WMo (Cmmm) by Meep, on r²SCAN => image contrast of the mask's dense lines 90.4 %, mask ΔBF between two pitches 12.5 nm
rhombohedral CoFe6Ge (R-3m) by Meep, on r²SCAN => image contrast of the mask's dense lines 95.7 %, mask ΔBF between two pitches 7.4 nm
PdO2 (P42/mnm) by Meep, on r²SCAN => image contrast of the mask's dense lines 93.1 %, mask ΔBF between two pitches 16.9 nm
orthorhombic RhSr2O3 (Immm) by Meep, on r²SCAN with the gap of HSE06 => image contrast of the mask's dense lines 100 %, mask ΔBF between two pitches 14.7 nm
tetragonal Ga2InIr2 (P4/nmm) by Meep, on r²SCAN => image contrast of the mask's dense lines 94.0 %, mask ΔBF between two pitches 7.4 nm
rhombohedral BiIn2Te (R-3m) by Meep, on r²SCAN+rVV10 => image contrast of the mask's dense lines 93.8 %, mask ΔBF between two pitches 12.0 nm
orthorhombic In5Au3Ca2 (Cmc2_1) by Meep, on r²SCAN+rVV10 => image contrast of the mask's dense lines 94.3 %, mask ΔBF between two pitches 16.0 nm
orthorhombic BiHf (Cmcm) by Meep, on r²SCAN => image contrast of the mask's dense lines 91.6 %, mask ΔBF between two pitches 10.3 nm
anti-Th3P4-type Nd4Sb3 by Meep, on r²SCAN+rVV10 => image contrast of the mask's dense lines 92.8 %, mask ΔBF between two pitches 9.0 nm
LuIrSn (P-62m) by Meep, on r²SCAN => image contrast of the mask's dense lines 93.1 %, mask ΔBF between two pitches 8.3 nm
tetragonal Ir5CoMg2B2 (P4/mbm) by Meep, on r²SCAN => image contrast of the mask's dense lines 96.1 %, mask ΔBF between two pitches 6.1 nm
BaLaSn (I4/mmm) by Meep, on r²SCAN => image contrast of the mask's dense lines 93.7 %, mask ΔBF between two pitches 16.4 nm
BiSn4Te3 (I4/mmm) by Meep, on r²SCAN+rVV10 => image contrast of the mask's dense lines 94.7 %, mask ΔBF between two pitches 7.9 nm
orthorhombic Al2Ag3Ba (Cmcm) by Meep, on r²SCAN+rVV10 => image contrast of the mask's dense lines 94.4 %, mask ΔBF between two pitches 15.9 nm
tetragonal ZnNbTi2 (I4/mmm) by Meep, on r²SCAN+rVV10 => image contrast of the mask's dense lines 94.3 %, mask ΔBF between two pitches 9.6 nm
tetragonal RuBaSi (P4/nmm) by Meep, on r²SCAN => image contrast of the mask's dense lines 97.5 %, mask ΔBF between two pitches 7.3 nm